Simulation summary

We ran HSE06 hybrid DFT on wurtzite ZnSe (No. 186) (-3% uniaxial strain along [11-20]) and found that its cell length a is 4.032 Å, its c lattice constant is 6.639 Å, its density is 5.242 g cm⁻³, its mean NN distance is 2.451 Å, its minimum first-shell coordination distance d_min of Se is 2.451 Å and its distance from Se to its farthest first-shell neighbor is 2.469 Å. Measurements on unstrained ZnSe (wurtzite, P63mc) find a = 4 Å (metastable phase) and a density of 5.26 g/cm³ (300 K).

We ran r2SCAN meta-GGA on rhombohedral Ag2Co3Ta2 (No. 160) and found that its electronic DOS in a window of about ±0.2 eV centered on the Fermi energy is 0.776 states/eV per atom, its spin polarisation near the Fermi level is -27.36 % and its largest local spin magnetic moment μ_spin is 2.088 μB.

We ran r2SCAN meta-GGA on rhombohedral Al5Mo (No. 167) and found that its electronic DOS in a window of about ±0.4 eV centered on the Fermi energy is 0.258 states/eV per atom and its total energy with respect to the P321 structure is 3.00 meV atom⁻¹.

We ran r2SCAN meta-GGA on Hf2Co3Ni4 (C2/m) and found that its minimum first-shell coordination distance d_min of Ni is 2.373 Å and its distance from Ni to its farthest first-shell neighbor is 2.742 Å.

We ran HSE06 hybrid DFT on Al2Co5Ni (I4/mmm) (on the lattice of Fe2Co5Ni) and found that its electronic DOS in a window of about ±0.2 eV centered on the Fermi energy is 0.315 states/eV per atom, its spin polarisation near the Fermi level is -10.59 % and its largest local spin magnetic moment μ_spin is 1.757 μB.

When monoclinic Ge3Sn3Si2 (No. 8) (+1.5% biaxial strain in the (001) plane) is calculated with DFT (PBEsol), the strain energy E_s is 3.423 meV atom⁻¹ and the direction-averaged in-plane stress σ_ip (positive for tension) is 1.440 GPa.

We ran vdW-DF2 on tetragonal Au2SrBaS2F2 (No. 99) and found that its CBM effective mass is 0.31 m_e.

When cubic ZnMgSc6O2 (No. 225) (+1.6% biaxial strain in the (110) plane) is calculated with HSE06 hybrid DFT, the calculated VBM–CBM gap is 0.00 eV.